Calculated properties

GGA-PBEsol gives Ag5Au [P4/mmm] a resistivity times mean free path, ρλ (along c) of 10.30 10⁻¹⁶ Ω m². GGA-PBEsol predicts that Ru2LaB2 [I4/mmm] has a resistivity times mean free path, ρλ (along c) of 30.15 10⁻¹⁶ Ω m².